Task: estimate the HISS result for a Ge-centred dangling bond with Si₂Ge back-bonds near the SiO2/Si0.75Ge0.25(001) interface with Si0.75Ge0.25 at its own relaxed lattice constant (Si0.75Ge0.25 side of interface 1, d = 0.9 Å) (remark: one site in one model; shallow levels aren't counted).
Answer: stable defect charge at E_F − E_V = 0, with E_V that of Si0.75Ge0.25 0.00 e and stable charge q at the Si0.75Ge0.25 conduction-band edge Fermi level position -1 e